Calculated properties

formula; symmetry; functional; remark; net moment [μB/atom]
CrIr2Ag; C2/m; r²SCAN; -; 0.0
Cu18Pd13Ni; Fm-3m, No. 225; r²SCAN; the magnetic order is undecided; 0.0
Nb4Mn6ZnGa; P-3m1; PBEsol; the magnetic order is undecided; 0.2
SrBi2NiSe5; P21/c; r²SCAN; -; 0.0
Dy3CuSiS7; P63; r²SCANh; 4f moments left out; 0.0
TiGaN; P3m1, No. 156; r²SCAN; -; 0.0
MoSr2O5; C2/m, No. 12; r²SCAN; -; 0.0
CrMgY2C2N2; P63/mmc, No. 194; PBEsol; -; 0.0
TiCuSe2; P3m1, No. 156; r²SCAN+rVV10; -; 0.2
Tl5Au2Tc; I4/mcm, No. 140; r²SCAN; -; 0.3
In4Fe3MnO12; Pmmn, No. 59; r²SCAN+U+rVV10; -; 0.0
spinel MgLu2Se4; -; r²SCAN; -; 0.0